r2SCAN predicts that Br1 H3 K1 N1 (space group P21) has a conduction-band effective mass of 0.47 m0.

rev-vdW-DF2 predicts that Pb2SeBr2 (space group R-3m) (-2.4% uniaxial strain along [1-100]) has a conduction-band effective mass of 0.26 m0.